{"compound": "loss of one H atom from adsorbed CH2OH to the Ir(100) surface, leaving HCHO* and H*", "method": "r²SCAN+rVV10//rev-vdW-DF2", "remark": "the same calculation in rev-vdW-DF2 missed its lab check", "forward barrier Ea,fwd, referenced to the adsorbed reactant [eV]": 0.61}
{"compound": "clean silicon (001) 2×1 surface under an equibiaxial in-plane strain of −3.0%", "system": "neutral Bi atom on Si's site, 2.22 nm² cell", "method": "RPBE//r²SCAN+rVV10", "remark": "r2SCAN+rVV10 missed its lab check; may include the trapping of the dopant's carrier", "segregation energy to the first (top) atomic layer from the 9th (negative = energetically favored) [eV]": -2.41, "ΔE(9→2), negative when favorable [eV]": -0.77, "segregation energy from the ninth to the third atomic layer (between the dimer rows), negative if favourable [eV]": -0.44, "E_seg, 9th → 3rd layer, under a dimer row (negative if favorable) [eV]": -0.31, "layer-9-to-layer-4 segregation energy, inter-row position, negative values favour segregation [eV]": -0.36, "energy change on moving the atom from the ninth to the fourth layer, beneath a dimer row [eV]": -0.17}